Computed values

With r2SCAN+U, we obtain for a neutral V_{Fe} center in KLi₃FeC₆O₁₂ (R-3c) (under iron-rich conditions) an E_form of 3.93 eV.

With r2SCAN+U, we obtain for a neutral O vacancy in Ba3MnNb2O9 (P-3m1) (O-rich) an E_form of 6.22 eV.

Calculations on a neutral V_{Ga} center in GaOsCr₄C₂ (P-6m2) (under gallium-rich conditions) with DFT-r2SCAN yield an E_form of 1.38 eV.

With DFT-r2SCAN, we obtain for a neutral V_{O} center in Mn₅La₅O₁₆ (P1) (under oxygen-rich conditions) an E_form of 3.14 eV.

Calculations on a neutral O vacancy in delafossite CuInO2 (R-3m) (O-rich) with DFT-HSE06 yield an E_form of 4.00 eV.

With DFT-r2SCAN, we obtain for a neutral V_{Hg} center in Hg₃SeS₂ (C2) (under mercury-rich conditions) an E_form of 1.75 eV.

Calculations on a neutral N vacancy in MgTiN2 (R32) (N-rich) with DFT-r2SCAN yield an E_form of 2.76 eV.

Calculations on a neutral V_{O} center in NbSnO₄ (C2/c) (under oxygen-rich conditions) with DFT-r2SCAN yield an E_form of 3.98 eV.